* Ge3S3Se2Te (P3m1): rVV10 density of states N(E) averaged over approximately E_F ± 0.2 eV 0.321 states/eV per atom
* tetragonal Ti2PtAu (P4/mmm, no. 123): optB86b-vdW density of states N(E) averaged over approximately E_F ± 0.2 eV 1.124 states/eV per atom, mean Fermi speed 3.766 10⁵ m/s